Computed values

compound, system, theory, electron affinity χ [eV], observed
stishovite (SiO2), "(100) surface, film 12.7 angstroms in thickness", r2SCAN+D3(BJ), 3.69, "SiO2 (amorphous): electron affinity = 0.9 eV (300 K, approximate)"